Computed values

With OFR2, we obtain for TaWS2Te2 [No. 156] (remark: doubtful: the average over energy may be far from the value at the Fermi level itself, and can even change the other way) a density of states within about 0.4 eV of the Fermi level of 0.488 states/eV per atom.
With HSE06+D3(BJ), we obtain for VMo3S7Se [Cm] a density of states within about 0.4 eV of the Fermi level of 0.195 states/eV per atom.
Calculations on TiW2TaCo8 [No. 156] with v2-sregTM yield a density of states within about 0.4 eV of the Fermi level of 1.429 states/eV per atom, a spin polarisation near the Fermi level of -16.26 % and a largest spin moment on one atom of 1.379 μB.
Calculations on CsVSe2 [No. 15] (in the ferromagnetic phase) with DFT-LDA yield a density of states within about 0.4 eV of the Fermi level of 0.605 states/eV per atom, a spin polarisation near the Fermi level of -9.37 % and a largest spin moment on one atom of 0.453 μB.
Calculations on VSn2PtS8 [No. 10] with r2SCAN+rVV10 yield a density of states within about 0.4 eV of the Fermi level of 0.277 states/eV per atom, a spin polarisation near the Fermi level of 55.35 % and a largest spin moment on one atom of 1.300 μB.
Calculations on lacunar spinel V4GaS8 [No. 216] with LAK yield a density of states within about 0.4 eV of the Fermi level of 0.654 states/eV per atom.
Calculations on Ti8Al4CN3 [No. 164] with DFT (PBEsol) yield a density of states within about 0.4 eV of the Fermi level of 0.432 states/eV per atom.
With r2SCAN meta-GGA, we obtain for Ti6C3N2 [No. 12] (-1% equibiaxial strain in (010)) a density of states within about 0.4 eV of the Fermi level of 0.343 states/eV per atom, an energy relative to the unstrained cell of 3.611 meV/atom and a mean in-plane stress, positive in tension of -5.256 GPa.
Calculations on VPt4 [No. 12] with DFT (PBEsol) yield a density of states within about 0.4 eV of the Fermi level of 1.132 states/eV per atom and a highest zone-centre vibration of the computed cell of 207.0 cm⁻¹.
With DFT (PBEsol), we obtain for CrWB8 [No. 31] (P = 8 GPa) a density of states within about 0.4 eV of the Fermi level of 0.111 states/eV per atom.
Calculations on TiAg6Al5 [Cmmm] with SOGGA yield a density of states within about 0.4 eV of the Fermi level of 0.458 states/eV per atom.
Calculations on Ni6SiGe [I4/mmm] with DFT (PBEsol) yield a density of states within about 0.4 eV of the Fermi level of 0.657 states/eV per atom.
Calculations on Al6N4PAs [No. 156] (fixed Ga6N4PAs cell) with r2SCAN meta-GGA yield a density of states within about 0.4 eV of the Fermi level of 0.059 states/eV per atom, a shear modulus (Hill average) of 68.98 GPa, a Young's modulus (Hill average) of 170.1 GPa, an elastic constant C11 of 197.6 GPa, an elastic constant C12 of 49.01 GPa and an elastic constant C13 of 62.18 GPa.
With DFT (PBEsol), we obtain for Ge7Si4C3 [No. 160] (+0.8% equibiaxial strain in (0001)) a density of states within about 0.4 eV of the Fermi level of 0.116 states/eV per atom, an energy relative to the unstrained cell of 1.259 meV/atom and a mean in-plane stress, positive in tension of 1.477 GPa.
Calculations on ScCu4As2 [No. 136] with HSE12s yield a density of states within about 0.4 eV of the Fermi level of 0.229 states/eV per atom.
With WC, we obtain for Co3PdTe8 [No. 12] (uniaxial strain ε = -0.8% along [010]) a density of states within about 0.4 eV of the Fermi level of 0.588 states/eV per atom.